compound & space group & system & theory & remark & result \\
\hline
alpha-quartz SiO2 & P3221 & Hf on Si's site next to Zr on Si's site, in its lowest form at each charge & DFT-r2SCAN & the pair may not be bound; not checked against measurements & lowest principal value of the elastic dipole (positive if it expands the crystal) (charge 0) 5.7 eV; middle principal value of the elastic dipole (positive if it expands the crystal) (charge 0) 6.3 eV; highest principal value of the elastic dipole (positive if it expands the crystal) (charge 0) 16.2 eV \\
baddeleyite-type HfO2 & - & substitutional Sc impurity at the Hf site next to a substitutional N impurity at the O site (Sc_{Hf}–N_{O}), minimum-energy configuration at every charge state & DFT-HSE06 & the spin is unsure; not checked against measurements & lowest principal value of the elastic dipole (positive if it expands the crystal) (charge +2, Fermi level at the valence band top) -3.5 eV; middle principal value of the elastic dipole (positive if it expands the crystal) (charge +2, Fermi level at the valence band top) 2.3 eV; highest principal value of the elastic dipole (positive if it expands the crystal) (charge +2, Fermi level at the valence band top) 10.0 eV \\
wurtzite GaN & - & substitutional Li impurity at the Ga site next to a substitutional As impurity at the N site (Li_{Ga}–As_{N}), minimum-energy configuration at every charge state & HSEsol & not checked against measurements & lowest principal value of the elastic dipole (positive if it expands the crystal) (charge -2, Fermi level at the valence band top) 19.1 eV; middle principal value of the elastic dipole (positive if it expands the crystal) (charge -2, Fermi level at the valence band top) 19.1 eV; highest principal value of the elastic dipole (positive if it expands the crystal) (charge -2, Fermi level at the valence band top) 22.4 eV \\
alpha-Al2O3 & R-3c, no. 167 & substitutional Zr impurity at the Al site next to a substitutional Mg impurity at the Al site (Zr_{Al}–Mg_{Al}), minimum-energy configuration at every charge state & HSEsol & the supercell may bias an open shell's anisotropy; not checked against measurements & lowest principal value of the elastic dipole (positive if it expands the crystal) (charge +1, Fermi level at the valence band top) 22.6 eV; middle principal value of the elastic dipole (positive if it expands the crystal) (charge +1, Fermi level at the valence band top) 24.7 eV; highest principal value of the elastic dipole (positive if it expands the crystal) (charge +1, Fermi level at the valence band top) 27.0 eV \\
B1 MgO & - & O vacancy next to a substitutional Ti impurity at the Mg site (V_{O}–Ti_{Mg}), minimum-energy configuration at every charge state & DD-r2SCAN & the supercell may bias an open shell's anisotropy; not checked against measurements & lowest principal value of the elastic dipole (positive if it expands the crystal) (charge +1, Fermi level at the valence band top) 2.4 eV; middle principal value of the elastic dipole (positive if it expands the crystal) (charge +1, Fermi level at the valence band top) 4.5 eV; highest principal value of the elastic dipole (positive if it expands the crystal) (charge +1, Fermi level at the valence band top) 4.9 eV \\
diamond-cubic Ge & Fd-3m & As on Ge's site next to a vacancy of Ge, in its lowest form at each charge & DFT-r2SCAN & - & lowest principal value of the elastic dipole (positive if it expands the crystal) (charge 0) -16.3 eV; middle principal value of the elastic dipole (positive if it expands the crystal) (charge 0) -7.0 eV; highest principal value of the elastic dipole (positive if it expands the crystal) (charge 0) 1.4 eV \\
HfSiO4 & I41/amd, no. 141 & Si-on-Hf antisite defect next to a substitutional Al impurity at the Si site (Si_{Hf}–Al_{Si}), minimum-energy configuration at every charge state & DFT-r2SCAN & not checked against measurements & lowest principal value of the elastic dipole (positive if it expands the crystal) (charge -1, Fermi level at the valence band top) -13.6 eV; middle principal value of the elastic dipole (positive if it expands the crystal) (charge -1, Fermi level at the valence band top) -7.6 eV; highest principal value of the elastic dipole (positive if it expands the crystal) (charge -1, Fermi level at the valence band top) 15.6 eV \\
diamond (C) & - & single vacancy next to O on a lattice site (V_{C}–O_{C}), minimum-energy configuration at every charge state & DFT-HSE06 & - & lowest principal value of the elastic dipole (positive if it expands the crystal) (charge +1, Fermi level at the valence band top) -6.6 eV; middle principal value of the elastic dipole (positive if it expands the crystal) (charge +1, Fermi level at the valence band top) 3.3 eV; highest principal value of the elastic dipole (positive if it expands the crystal) (charge +1, Fermi level at the valence band top) 10.0 eV \\
rhombohedral LaAlO3 & R-3c & Hf on Al's site next to a vacancy of O, in its lowest form at each charge & DD-r2SCAN & rough, as the host's stress is far from linear; the supercell may bias an open shell's anisotropy; not checked against measurements & lowest principal value of the elastic dipole (positive if it expands the crystal) (charge 0) 14.1 eV; middle principal value of the elastic dipole (positive if it expands the crystal) (charge 0) 14.4 eV; highest principal value of the elastic dipole (positive if it expands the crystal) (charge 0) 21.4 eV \\
diamond cubic Si & Fd-3m & Au on Si's site next to Sb on Si's site, in its lowest form at each charge & DD-r2SCAN & the spin is unsure & lowest principal value of the elastic dipole (positive if it expands the crystal) (charge 0) -1.0 eV; middle principal value of the elastic dipole (positive if it expands the crystal) (charge 0) 13.2 eV; highest principal value of the elastic dipole (positive if it expands the crystal) (charge 0) 14.1 eV \\
zincblende InP & - & substitutional Mg impurity at the In site next to a substitutional Be impurity at the In site (Mg_{In}–Be_{In}), minimum-energy configuration at every charge state & DFT-HSE06 & the pair may not be bound & lowest principal value of the elastic dipole (positive if it expands the crystal) (charge -2, Fermi level at the valence band top) -12.1 eV; middle principal value of the elastic dipole (positive if it expands the crystal) (charge -2, Fermi level at the valence band top) -11.8 eV; highest principal value of the elastic dipole (positive if it expands the crystal) (charge -2, Fermi level at the valence band top) -11.4 eV \\
beta-Ga2O3 & - & Li interstitial next to a substitutional Fe impurity at the Ga site (Li_{i}–Fe_{Ga}), minimum-energy configuration at every charge state & DFT-r2SCAN & the supercell may bias an open shell's anisotropy; not checked against measurements & lowest principal value of the elastic dipole (positive if it expands the crystal) (charge +1, Fermi level at the valence band top) 3.2 eV; middle principal value of the elastic dipole (positive if it expands the crystal) (charge +1, Fermi level at the valence band top) 7.3 eV; highest principal value of the elastic dipole (positive if it expands the crystal) (charge +1, Fermi level at the valence band top) 13.3 eV \\
sinoite (Si2N2O) & - & substitutional P impurity at the Si site next to a substitutional F impurity at the O site (P_{Si}–F_{O}), minimum-energy configuration at every charge state & DFT-r2SCAN & not checked against measurements & lowest principal value of the elastic dipole (positive if it expands the crystal) (charge 0) 4.0 eV; middle principal value of the elastic dipole (positive if it expands the crystal) (charge 0) 7.1 eV; highest principal value of the elastic dipole (positive if it expands the crystal) (charge 0) 11.6 eV \\
c-BAs & - & substitutional C impurity at the As site next to a substitutional Be impurity at the B site (C_{As}–Be_{B}), minimum-energy configuration at every charge state & DD-r2SCAN & the pair may not be bound; not checked against measurements & lowest principal value of the elastic dipole (positive if it expands the crystal) (charge -2, Fermi level at the valence band top) -10.6 eV; middle principal value of the elastic dipole (positive if it expands the crystal) (charge -2, Fermi level at the valence band top) -10.6 eV; highest principal value of the elastic dipole (positive if it expands the crystal) (charge -2, Fermi level at the valence band top) -7.3 eV \\
hexagonal La2O3 & - & substitutional Zr impurity at the La site next to a substitutional F impurity at the O site (Zr_{La}–F_{O}), minimum-energy configuration at every charge state & DD-r2SCAN & the supercell may bias an open shell's anisotropy; not checked against measurements & lowest principal value of the elastic dipole (positive if it expands the crystal) (charge +1, Fermi level at the valence band top) -6.0 eV; middle principal value of the elastic dipole (positive if it expands the crystal) (charge +1, Fermi level at the valence band top) -1.5 eV; highest principal value of the elastic dipole (positive if it expands the crystal) (charge +1, Fermi level at the valence band top) 0.0 eV \\
baddeleyite (ZrO2) & - & substitutional Ta impurity at the Zr site next to a substitutional Ga impurity at the Zr site (Ta_{Zr}–Ga_{Zr}), minimum-energy configuration at every charge state & DD-r2SCAN & the supercell may bias an open shell's anisotropy; not checked against measurements & lowest principal value of the elastic dipole (positive if it expands the crystal) (charge -1, Fermi level at the valence band top) -18.5 eV; middle principal value of the elastic dipole (positive if it expands the crystal) (charge -1, Fermi level at the valence band top) -2.6 eV; highest principal value of the elastic dipole (positive if it expands the crystal) (charge -1, Fermi level at the valence band top) -1.3 eV \\
rutile GeO2 & P42/mnm & Al on Ge's site next to Al on Ge's site, in its lowest form at each charge & DFT-HSE06 & the supercell may bias an open shell's anisotropy; not checked against measurements & lowest principal value of the elastic dipole (positive if it expands the crystal) (charge 0) -7.5 eV; middle principal value of the elastic dipole (positive if it expands the crystal) (charge 0) 1.5 eV; highest principal value of the elastic dipole (positive if it expands the crystal) (charge 0) 10.3 eV \\
beta-Si3N4 & - & Si-on-N antisite defect next to a substitutional Hf impurity at the Si site (Si_{N}–Hf_{Si}), minimum-energy configuration at every charge state & DD-r2SCAN & the pair may not be bound; not checked against measurements & lowest principal value of the elastic dipole (positive if it expands the crystal) (charge -1, Fermi level at the valence band top) 14.0 eV; middle principal value of the elastic dipole (positive if it expands the crystal) (charge -1, Fermi level at the valence band top) 20.5 eV; highest principal value of the elastic dipole (positive if it expands the crystal) (charge -1, Fermi level at the valence band top) 37.5 eV \\
cubic Y2O3 & Ia-3 & interstitial K, in the lowest form on its migration path & DFT-PBEsol & not checked against measurements & lowest principal value of the elastic dipole (positive if it expands the crystal) (charge +1, Fermi level at the valence band top) 12.1 eV; middle principal value of the elastic dipole (positive if it expands the crystal) (charge +1, Fermi level at the valence band top) 12.7 eV; highest principal value of the elastic dipole (positive if it expands the crystal) (charge +1, Fermi level at the valence band top) 12.7 eV \\
zincite (ZnO) & - & substitutional Ga impurity at the Zn site next to a substitutional Ag impurity at the Zn site (Ga_{Zn}–Ag_{Zn}), minimum-energy configuration at every charge state & DD-r2SCAN & not checked against measurements & lowest principal value of the elastic dipole (positive if it expands the crystal) (charge 0) 6.5 eV; middle principal value of the elastic dipole (positive if it expands the crystal) (charge 0) 6.5 eV; highest principal value of the elastic dipole (positive if it expands the crystal) (charge 0) 7.5 eV \\
4H-SiC & - & substitutional Mg impurity at the Si site next to a substitutional As impurity at the Si site (Mg_{Si}–As_{Si}), minimum-energy configuration at every charge state & DFT-HSE06 & not checked against measurements & lowest principal value of the elastic dipole (positive if it expands the crystal) (charge +1, Fermi level at the valence band top) 12.8 eV; middle principal value of the elastic dipole (positive if it expands the crystal) (charge +1, Fermi level at the valence band top) 13.2 eV; highest principal value of the elastic dipole (positive if it expands the crystal) (charge +1, Fermi level at the valence band top) 14.4 eV \\
zircon (ZrSiO4) & - & H interstitial next to a substitutional La impurity at the Zr site (H_{i}–La_{Zr}), minimum-energy configuration at every charge state & HSEsol & not checked against measurements & lowest principal value of the elastic dipole (positive if it expands the crystal) (charge 0) 23.2 eV; middle principal value of the elastic dipole (positive if it expands the crystal) (charge 0) 26.0 eV; highest principal value of the elastic dipole (positive if it expands the crystal) (charge 0) 30.6 eV \\
zinc-blende GaAs & F-43m & Cu on Ga's site next to Si on As's site, in its lowest form at each charge & DFT-HSE06 & the pair may not be bound & lowest principal value of the elastic dipole (positive if it expands the crystal) (charge -3, Fermi level at the valence band top) -0.6 eV; middle principal value of the elastic dipole (positive if it expands the crystal) (charge -3, Fermi level at the valence band top) -0.6 eV; highest principal value of the elastic dipole (positive if it expands the crystal) (charge -3, Fermi level at the valence band top) -0.3 eV \\
HfZrO4 & Pc & La on Zr's site next to a vacancy of O, an ordered alloy, in its lowest form at each charge & DFT-r2SCAN & the supercell may bias an open shell's anisotropy; not checked against measurements & lowest principal value of the elastic dipole (positive if it expands the crystal) (charge 0) 8.7 eV; middle principal value of the elastic dipole (positive if it expands the crystal) (charge 0) 11.3 eV; highest principal value of the elastic dipole (positive if it expands the crystal) (charge 0) 12.6 eV \\